Compound, Space group, Functional, Theoretical Kane energy at the minimum direct band gap [eV]
GeS4Zn2, "I-4, no. 82", r2SCAN, 3.96